Computed values

Crystal  Symmetry  Theory  Result
Sc₄NiRu₂  R-3m  r2SCAN  number of electrons in occupied 3d states per Sc atom 1.8; occupied Sc 3d band center relative to the Fermi level -1.80 eV; number of electrons in occupied 3d states per Ni atom 8.9; occupied Ni 3d band center relative to the Fermi level -1.73 eV; number of electrons in occupied 4d states per Ru atom 7.7; occupied Ru 4d band center relative to the Fermi level -1.89 eV
KAgAlF₆  C2  r2SCAN  number of electrons in occupied 2p states per F atom 5.7; VBM-referenced center of mass of the occupied F 2p partial DOS -3.11 eV